BiSbTe3 [P21/m]
functional: HSE06 hybrid DFT
volume: 37 Å³ per atom

orthorhombic CoMo₃ [Immm, #71], ε_[001] = -0.5%, uniaxial
functional: DFT (PBEsol)
volume: 14 Å³ per atom